Calculated properties

r²SCAN predicts that Nb5In (Cmmm) has a real relative permittivity (n² − k²) at 633 nm of -6.2 and an Im(ε) at 633 nm of 30. r2SCAN+rVV10 predicts that AsTe3 (Cmmm) has a real relative permittivity (n² − k²) at 633 nm of -35 and an Im(ε) at 633 nm of 5.5. r²SCAN predicts that Hf3Mn2Pt (P4/mmm) has a real relative permittivity (n² − k²) at 633 nm of 3.8 and an Im(ε) at 633 nm of 24. r²SCAN gives monoclinic Ti₃NS₃ (No. 11) a real relative permittivity (n² − k²) at 633 nm of 4.9 and an Im(ε) at 633 nm of 13.